DFT results

Calculations on Ti(C2H4)CpCl2 adsorbed on Al-terminated Al3Ti(110) with rev-vdW-DF2 (remark: some starts fell apart, so it may be short-lived) yield a shortest bond from adsorbate Ti to surface Ti of 2.68 Å, a shortest Ti-Al distance (adsorbate Ti, surface Al) of 2.71 Å, a shortest C-Al distance (adsorbate C, surface Al) of 2.06 Å, a shortest Cl-Al distance (adsorbate Cl, surface Al) of 2.38 Å, a longest titanium-carbon bond length in the adsorbate of 2.62 Å and a d_max(C-C) within the adsorbate of 1.54 Å.